decomposition of surface-bound CH3C(CH3)CH3 to surface-bound CH3C(CH2)CH3 and hydrogen adatom on Ru(10-11)
functional: r²SCAN+rVV10//rev-vdW-DF2
remark: not checked against measurements
ΔE of reaction with adsorbates at infinite separation: -0.99 eV

amorphous TiO2 with 4.1 OH per nm² plus the O-MoOF3* groups left by O-H* + MoOF4 → O-MoOF3* + HF, reaction MoOF3* + H2 → MoHF3(OH)*, cell footprint 1.46 nm²
functional: r²SCAN+rVV10
remark: one patch of a glass that a learned potential made; the reference surface relaxed to a lower form
H–O separation at the saddle point for the bond that forms: 1.16 Å
Mo–H separation at the saddle point for the bond that forms: 2.28 Å
H-H distance at the transition state, for a bond that the reaction breaks: 1.15 Å
lower bound on the imaginary frequency along the reaction coordinate at the transition state: 1175 cm⁻¹

near-interfacial oxygen vacancy in the Si4O5N2/Si(001) system, 1.9 Å into the amorphous Si4O5N2 from interface 1, total charge 0, reaction: among the atoms of Si-Si + H2O, a step that breaks Si-Si and O-H and forms Si-H and Si-H
functional: HSE06
remark: one path at one site in one model; a more direct path may be much lower; not checked against measurements
forward activation energy: 1.00 eV
back-reaction barrier, E_b,rev: 0.70 eV

isolated Ga atom on defective free-standing ML 1T-SnS2 (one V_S, upper S sublayer)
functional: rev-vdW-DF2 on r²SCAN+rVV10 geometries
remark: the same calculation in r2SCAN+rVV10 missed its lab check
binding energy at the most stable site, relative to the free atom (positive = bound): 3.23 eV
energy at the penetration transition state, referenced to the free atom: -1.26 eV
energy at the global minimum site vs. adatom on the pristine sheet: -0.81 eV
energy relative to an adatom on the pristine sheet at the transition state for passing through: 1.15 eV

orthorhombic ScSi [Cmcm], off-stoichiometric, +0.2 at.% Si
functional: RPBE + transition-state theory with r²SCAN vibrations
remark: the same calculation in r2SCAN missed its lab check on diffusion in compounds; a lower path may exist
local Arrhenius slope −k_B ∂ln D/∂(1/T) at 300 °C for net-transport, non-tracer D of Sc along c: 2.00 eV
log₁₀ of the c-axis Sc diffusivity for net mass transport (not the tracer diffusivity) in cm²/s at 100 °C: -32.5
log₁₀ of the c-axis Sc diffusivity for net mass transport (not the tracer diffusivity) in cm²/s at 300 °C: -23.1
log₁₀ of the c-axis Sc diffusivity for net mass transport (not the tracer diffusivity) in cm²/s at 400 °C: -20.5

clean AlN(10-10), surface N atom (bonded to 3 Al, and to Si of the adsorbate; 0.1 Å above the adsorbate-free surface's top heavy atom) beside reacted SiH2Cl2 (split into ClH2Si (on Al and N) and Cl (on Al)), areal coverage of 1.08 per square nanometer
functional: HSE06 ΔSCF on r²SCAN+rVV10 geometries
remark: its lab check passed, but had no case like this; other products may be lower
N 1s XPS peak position on a binding-energy scale zeroed at the adsorbate-free surface's vacuum level and calibrated with one measured line: 402.38 eV
N 1s relative binding energy (substrate line set to zero): 1.26 eV

aqueous species FeCl5(H2O)²⁻, total spin 5/2 in an octahedral environment
functional: B3LYP-D4/C-PCM with no outer waters
largest harmonic wavenumber: 3764 cm⁻¹

amorphous In-Ga-Zn oxide (In:Ga:Zn = 2:1:2), O atom (neighbours Zn at 2.05 Å (which has 4 O), Zn at 2.06 Å (4 O), In at 2.13 Å (5 O), In at 2.38 Å (5 O); 2.29 Å from the defect) at an O vacancy holding one H (charge +1; as H on metal; the missing O was bonded to 3 In and 1 Ga; nearest metals Ga at 1.8 Å, In at 2.4 Å, In at 2.5 Å, In at 2.5 Å and Ga at 3.6 Å)
functional: LAK ΔSCF on r²SCAN geometries
remark: not checked against measurements; a learned potential made the glass; without the cell's charged background, about 0.2 eV higher per unit of positive charge
O 1s core-level shift (CLS) from the mean O binding energy in the pristine film: 0.01 eV

amorphous InGaZnO4 quenched at 270 K/ps, O atom (bonded to 1 In and 2 Ga; 3.49 Å from the defect) at an O vacancy holding one H (charge -1; as H on metal; the missing O was bonded to 1 In and 2 Ga; nearest metals Ga at 1.7 Å, Ga at 1.8 Å, In at 2.5 Å, Ga at 3.4 Å and Zn at 3.4 Å)
functional: LAK on r²SCAN geometries
remark: such values missed their lab check; a learned potential made the glass; metals trap two of the electrons, and in HSE06 such forms are almost never as stable as charge +1; includes a lasting rearrangement of the glass
C_Q(¹⁷O): 5.83 MHz

baddeleyite-type HfO2, Li in an interstitial position, most favourable atomic arrangement for each defect charge
functional: DD-r²SCAN
remark: not checked against measurements
lowest eigenvalue of the elastic dipole tensor in charge state +1, with the Fermi level at the VBM (positive for lattice expansion): -3.0 eV
intermediate principal component of the defect elastic dipole in charge state +1, Fermi energy at the valence-band maximum, positive for a defect that expands the host: 2.5 eV
largest principal value of the elastic dipole tensor in charge state +1 with the Fermi level at the VBM (positive for lattice expansion): 8.1 eV

Ni(111) (FM state) with Zn on one Ni site 4.0 Å deep
functional: r²SCAN+rVV10 on rescaled rev-vdW-DF2 geometries
remark: the same calculation in rev-vdW-DF2 missed its lab check on pure metals
Zn_Ni defect formation energy (μ_Zn from solid Zn, μ_Ni from ferromagnetic bulk Ni): -0.35 eV

pseudomorphic Ta on bare MgO(100), 2 monolayers
functional: r²SCAN+rVV10
Φ: 4.86 eV
nearest-neighbour distance between first-layer atoms and substrate O atoms: 2.37 Å
net atomic charge from Bader analysis, per first-layer atom: 0.01 e
absolute Hirshfeld spin moment per atom of the top layer: 0.00 μB
surface d-band center vs. E_F, top layer: 1.00 eV

diamond cubic Si [Fd-3m], Ir on Si's site, charge 0, spin 1/2, about C3v symmetry, nucleus: Si with 4 Si at 2.35 to 2.36 Å, 7.62 Å from the atom with the most spin, mean of 3 alike
functional: DD-PBE0 on HSE06 geometries
remark: rough, as it's sensitive to the k-mesh; the isotropic part lacks core polarization
²⁹Si isotropic hyperfine coupling constant: -4.75 MHz
²⁹Si anisotropic HFCC A_aniso (A∥ = A_iso + 2A_aniso): -1.16 MHz

hydrogenated amorphous silicon carbonitride (SiCN:H) with 39% H (modelled as Si36N22C28H54), reaction Si-C + HF → Si-F + H-C of one molecule with one Si-C bond, at one 1.89 Å bond picked for a low product, with the attacked Si bonded to 1 H, 1 N and 2 C, and the leaving C to 1 H and 3 Si at angles of 90°, 110° and 146° to the bond, in the product
functional: r²SCAN+rVV10
remark: the glass is a bond-switching model
Si···C separation of the attacked centre and the leaving atom: 3.70 Å
Si(attacked)–F(molecule) distance: 1.62 Å
F–H distance (F from the molecule, H the transferred atom): 3.40 Å
internuclear distance r from the migrating H to the leaving-group C: 1.10 Å

gas-phase dissociative electron attachment e⁻ + P(iPr)Cl2 → PCl2⁻ + iPr
functional: B2GP-PLYP-D3(BJ)//ωB97X-D3(BJ)
remark: not checked against measurements
thermochemical onset at 0 K: 1.23 eV

the reaction cyclo[C(CHC)CCHCHCH]* → cyclo[CCCHCHCH]* + CHC* on Al-terminated RuAl(100)
functional: r²SCAN+rVV10//rev-vdW-DF2
remark: not checked against measurements
ΔE of reaction with adsorbates at infinite separation: 0.14 eV

amorphous ternary oxide containing indium and zinc in a mole ratio of 1 to 2, In atom (bonded to 5 O at 2.03 to 2.35 Å), defect-free, melt-quenched sample 2
functional: r²SCAN
remark: such values missed their lab check, which had only other elements; a learned potential made the glass
¹¹⁵In NQCC (C_Q): 259 MHz
asymmetry parameter η of the electric field gradient tensor: 0.47

free-standing porous graphene (ten atoms of two edge-sharing hexagons removed, all 8 rim atoms singly H-terminated) with one H2O molecule on it, at the transition state for permeation
functional: r²SCAN+rVV10
distance between the center of mass and the sheet midplane: 0.83 Å
lateral distance of the center of mass from the defect center: 0.23 Å
angle between the line from the molecule's O to the mean of its H and the normal that points away from the sheet: 74 degrees
Bader charge q of the molecule: 0.01 e
shortest distance from the molecule's H to the sheet's H: 1.90 Å
shortest O(molecule)–H(sheet) distance: 2.39 Å

clean TiN(100), N atom (bonded to 3 C, and to Ti of the surface) of intact adsorbed NEt3, areal coverage of 0.86 per square nanometer
functional: r²SCAN on r²SCAN+rVV10 geometries
remark: the hole is probably overscreened in this small cell
Bader charge of N with the core hole (hole charge included): -1.11 e
screening electrons gained by the adsorbate with the core hole (Bader count, which overstates charge transfer): 0.38

one Nb atom on substrate-free monolayer 1H-MoS2 with a Mo-centred vacancy complex that includes all six S neighbours, three from each face, at the saddle point for penetration through the sheet
functional: r²SCAN+rVV10
out-of-plane distance from the center plane of the sheet: 0.01 Å
Bader charge on the Nb atom: 1.01 e
Hirshfeld moment on Nb: 0.13 μB
N↑ − N↓: 1 μB
shortest niobium–sulfur distance: 2.31 Å
shortest niobium–molybdenum distance: 2.73 Å

cubic Al3Sc [Pm-3m], unsupported (100) film with a thickness of 1.02 nm, made, 5 atomic planes, both outermost planes Al, [011] transport at 300 K
functional: r²SCAN
remark: not checked against measurements
ballistic conductance per unit width for a Fermi level shift of -0.2 eV: 6.26 G₀/nm
ballistic conductance per unit width for a Fermi level shift of -0.1 eV: 6.06 G₀/nm
ballistic conductance per unit width for a Fermi level shift of +0.1 eV: 8.00 G₀/nm
ballistic conductance per unit width for a Fermi level shift of +0.2 eV: 8.85 G₀/nm

near-interfacial C_i defect in the SiO2-on-4H-SiC(1-100) structure, 0.9 Å into the 4H-SiC from interface 1, bonded to 3 C at charge +2, bonded to 3 C + 1 Si at charge -4
functional: HSE06
remark: one site in one model
net spin polarization N↑ − N↓ in charge state +2: 0.00 μB
nearest-neighbor distance of the C atom, to C, charge state +2: 1.466 Å
IAO-based partial atomic charge on C at total charge +2: 0.18 e

gas-phase dissociation SiF2(OiPr) → SiF(OiPr) + F
functional: B2GP-PLYP-D3(BJ)//ωB97X-D3(BJ)
remark: not checked against measurements
BDE at 0 K: 4.51 eV

non-crystalline In–Ga–Zn oxide with [In]:[Ga]:[Zn] = 3:2:1, Ga atom (bonded to 6 O; to 5 O without the defect; 3.34 Å from the defect) at interstitial H (charge -1; as a hydroxyl; nearest metals Ga at 2.4 Å, Zn at 2.6 Å, In at 2.7 Å, Ga at 2.8 Å and In at 2.9 Å)
functional: HSE06 on r²SCAN geometries
remark: such values missed their lab check; a learned potential made the glass; it may ionize in a larger cell; metals trap two of the electrons, and in HSE06 such forms are almost never as stable as charge +1
⁷¹Ga QCC (C_Q): -10.3 MHz

Cu2O(100) with 5.6 bridging OH per nm² (a model of copper's native oxide), reaction O-H* + Mo(NtBu)2(NMe2)2 → O-Mo(NtBu)2(NMe2)* + HNMe2 (Mo(NtBu)2(NMe2)2 = bis(tert-butylimido)bis(dimethylamido)molybdenum), 1.43 nm² cell
functional: r²SCAN+rVV10
Bader charge of the reacting O atom at the transition state: -1.23 e
Bader charge of the reacting H atom at the transition state: 0.58 e
Bader charge of the reacting Mo atom at the transition state: 2.27 e
Bader charge of the reacting N atom at the transition state: -1.18 e

amorphous ternary oxide containing gallium and zinc in a mole ratio of 5 to 1, Ga atom (neighbours O at 1.85, 1.86, 1.91 and 1.96 Å; nearest metal Ga at 2.78 Å; 1.59 Å from the defect) at an O vacancy (charge +1; the missing O was bonded to 2 Ga and 1 Zn; nearest metals Ga at 1.6 Å, Ga at 1.7 Å, Zn at 2.2 Å, Ga at 2.9 Å and Ga at 3.2 Å)
functional: LAK on r²SCAN geometries
remark: not checked against measurements; a learned potential made the glass; the isotropic part lacks core polarization; this form is never the stable one in HSE06
⁶⁹Ga isotropic hyperfine coupling constant: 840 MHz
smallest-magnitude ⁶⁹Ga A-tensor principal value: 803 MHz
principal ⁶⁹Ga HFCC (middle in magnitude): 805 MHz
largest-magnitude principal component of the gallium-69 hyperfine interaction: 913 MHz

CH3CCH(a) → CH2CCH(a) + H(a) on the Si-terminated (10-12) face of TaSi2
functional: optB88-vdW//rev-vdW-DF2
remark: the same calculation in rev-vdW-DF2 missed its lab check
reaction barrier measured from the adsorbed reactant: 0.74 eV
transition-state energy referenced to the vapour-phase reactant: -1.72 eV

hexagonal ZnO (P63mc) in which Ti substitutes for 2.08% of the Zn (dopant concentration 8.8×10²⁰ cm⁻³), periodic neutral impurities, r2SCAN lattice of the undoped host, spin-orbit coupling neglected
functional: LAK on r²SCAN geometries
remark: the same calculation in HSE06 missed its lab check
band-filling shift of the absorption edge for as many electrons in the rigid bands of the dopant-free host: 1.615 eV
optical effective mass for the same electron doping modeled by a rigid Fermi-level shift in the undoped host: 0.520 m0
unscreened plasmon energy of the undoped host at matched electron density in the rigid-band approximation (RBA): 2.16 eV

bare Pt(111) slab, reaction RuCp2 → Ru(C5H5)* + C5H5* (RuCp2 = bis(cyclopentadienyl)ruthenium), lateral cell area 1.07 nm², under 10 Pa of gas
functional: transition-state theory on optB88-vdW//r²SCAN+rVV10
remark: r2SCAN+rVV10 missed its lab check on sticking probabilities; a higher saddle may lie on the way; crowded by its periodic images; its electronic state is in doubt; the adsorbed molecule has a nearly broken bond
log10(r_net / s⁻¹) per site at 150 °C, competing reactions neglected: 4.2
log10(r_net / s⁻¹) per site at 250 °C, competing reactions neglected: 3.9
log10(r_net / s⁻¹) per site at 350 °C, competing reactions neglected: 3.4
log10(r_net / s⁻¹) per site at 450 °C, competing reactions neglected: 1.7

polar Pca2₁ HfO2 with cation-site fractions of 3.12% Sc and 3.12% Nb, zero pressure, one Hf30ScNbO64 SQS
functional: r²SCAN+rVV10
mean static relative permittivity at constant strain: 21.5
low-frequency dielectric constant along [100], the long axis, at constant strain: 19.2
ε_22(0), electronic plus ionic, at fixed strain: 23.4
ε_cc(0) at fixed strain, c being the polar axis: 21.9

gas-phase ion-pair formation e⁻ + Mo(PMe3)2 → Mo(PMe3)⁻ + PMe3⁺ + e⁻
functional: r²SCAN-D4//ωB97X-D3(BJ)
remark: not checked against measurements
thermochemical onset at 0 K: 8.18 eV

unmodified molybdenum (110), ordered monolayer of the phosphonic acid C6H7O3P (R-PO(OH)2 → RPO3H* + ½ H2, R = phenyl), areal density 4.77 nm⁻², 2-molecule supercell
functional: rev-vdW-DF2
remark: this kind of calculation missed its lab check; such changes were mostly too negative
work function shift ΔΦ on coating: -2.73 eV